DFT results

Within GGA-PBE, the (010) M'-type YTaO₄ surface (5.5 Å film) is found to have a mean NN distance of 1.954 Å, a height difference between the highest and lowest nuclei in the film of 4.563 Å and a minimum distance between any two atoms of 1.847 Å.
the (110) orthorhombic TiTaGe₂Si₂ surface [F222] (6.3 Å film) was studied in DFT-LDA, where its mean NN distance equals 2.450 Å, its height difference between the highest and lowest nuclei in the film equals 5.946 Å and its minimum distance between any two atoms equals 2.380 Å.